Ga_Ni substitutional defect in amorphous Ni50Zr50, mean over sites by r²SCAN (remark: a learned potential made the glass) → Bader charge of Ga -1.32 e, QTAIM atomic volume of Ga 21.2 Å3, on-site magnetic moment of Ga 0 Bohr magnetons, separation of the gallium atom from its closest neighbor 2.54 Å
WC (P-6m2), Ga migration by the vacancy mechanism, on C's site, paired with a vacancy of C by r²SCAN → gallium Bader net charge in the minimum-energy state -0.36 e, magnetic moment of the gallium atom in the minimum-energy configuration 0 Bohr magnetons, ground-state relaxation volume 10.4 Å3, minimum Ga-W distance in the ground state 2.32 Å, minimum Ga-C distance in the ground state 2.84 Å
hydroxylated (0001) surface of α-Al2O3 with a bridging OH density of 15.3 nm⁻², Ga atom (bonded to 3 N, and to O of the surface) of intact adsorbed Ga(NMe2)3, coverage 0.73 per nm² by r2SCAN on r2SCAN+rVV10 geometries → ground-state partial charge on Ga from Bader analysis 1.71 e, q_Bader(Ga) with the core hole (hole charge included) 2.04 e, core-hole-induced increase in the adsorbate's Bader electron count (overestimates CT) 0.18
gallium(III) nitride, (B_Ga + Li_Ga) complex, charge -2 by r²SCAN → 3-atom average of the Ga net atomic charge (Bader) at 3.5 Å from the defect center 1.60 e, 2-atom average of the Ga net atomic charge (Bader) at 4.1 Å from the defect center 1.60 e, 2-atom average of the Ga net atomic charge (Bader) at 4.2 Å from the defect center 1.61 e
cubic zirconium mononitride (Fm-3m), vacancy-mediated migration of Ga, on N's site, paired with a vacancy of N by r²SCAN → gallium Bader net charge in the minimum-energy state -1.60 e, magnetic moment of the gallium atom in the minimum-energy configuration 0 Bohr magnetons, ground-state relaxation volume 14.4 Å3, minimum Ga-Zr distance in the ground state 2.43 Å
hexagonal vanadium mononitride (P-6m2), Ga_N center by r²SCAN → Bader charge on Ga -0.41 e, atomic magnetic moment of gallium 0 Bohr magnetons, relaxation volume ΔV_rel 12.8 Å3, shortest Ga-V interatomic distance 2.22 Å, shortest Ga-N interatomic distance 2.66 Å
bare, unpassivated (110) GaAs, surface Ga atom (bonded to 3 As, and to S of the adsorbate; 0.4 Å below the adsorbate-free surface's top heavy atom) beside intact adsorbed H2S, coverage 0.74 per nm² by r2SCAN on r2SCAN+rVV10 geometries → ground-state partial charge on Ga from Bader analysis 0.74 e, q_Bader(Ga) with the core hole (hole charge included) 0.68 e
CuAu-type In0.5Ga0.5As, (C_As + Sn_In) complex, In and Ga in alternate (001) planes (the real alloy is mostly random), charge 0 by r²SCAN → Bader atomic charge at a single Ga site (distance to defect centre: 4.3 Å) 0.67 e, 2-atom average of the As net atomic charge (Bader) at 4.9 Å from the defect center -0.70 e, Bader atomic charge at a single As site (distance to defect centre: 5.0 Å) -0.70 e, 2-atom average of the Ga net atomic charge (Bader) at 5.4 Å from the defect center 0.68 e, Bader atomic charge at a single In site (distance to defect centre: 5.8 Å) 0.70 e, 2-atom average of the Ga net atomic charge (Bader) at 5.8 Å from the defect center 0.67 e
bare (010) β-Ga2O3, surface Ga atom (bonded to 5 O; 1.7 Å below the adsorbate-free surface's top heavy atom) beside reacted AlMe3 (split into C2H6Al (on Ga and O) and CH3 (on Ga)), coverage 0.73 per nm² by r2SCAN on r2SCAN+rVV10 geometries (remark: the surface is metastable, as it has a lower form; other products may be lower) → ground-state partial charge on Ga from Bader analysis 1.94 e, q_Bader(Ga) with the core hole (hole charge included) 2.31 e